compound & symmetry & system & method & remark & electron effective mass m* [m0] \\
\hline
SrAl2TiO6 & P4/mmm & - & PBEsol & - & 0.88 \\
NaLaHf2O6 & P4/mmm & - & PBEsol & doubtful & 0.60 \\
Sc2LuAlO6 & P-6m2 & at 16 GPa & r2SCAN & - & 0.54 \\
InGaAlSb3 & Cm & - & PBE & - & 0.03 \\
B5P2As2Sb & I-4m2 & - & PBEsol & doubtful: the gap is so narrow that the bands may be inverted & 0.34 \\
BN & Fmm2 & -3% uniaxial strain along [010] & PBEsol & - & 0.45 \\
In2Al5As7 & I-4m2 & +1.5% biaxial strain in the (110) plane & PBEsol & - & 0.07 \\
HfSi2O6 & C222 & at 3 GPa & PBEsol & - & 0.56 \\
HfGe2TiO8 & C2/m & - & GLLB-SC & - & 0.57 \\
Sc2InGaS6 & R3 & - & r2SCAN & doubtful & 0.55 \\
AgAlS2 & P3m1 & +2% uniaxial strain along [1-100] & r2SCAN & doubtful & 0.22 \\
Al4P3As & R3m & +2.25% shear strain between [1-100] and [0001] & r2SCAN+D3(BJ) & - & 0.32 \\
Y2ScAlO6 & P-6m2 & at 9 GPa & AM05 & - & 0.85 \\
MgMn2Se3 & Cmcm & - & PBE & - & 0.76 \\
ScSb3SeTe5 & Cm & - & LDA & doubtful & 0.23 \\
WMo3S8 & Pmm2 & -1.2% biaxial strain in the (010) plane & GFN1-xTB (tight binding) & doubtful: it relaxed to a cell whose proportions differ from the given one's by over 8% & 0.89 \\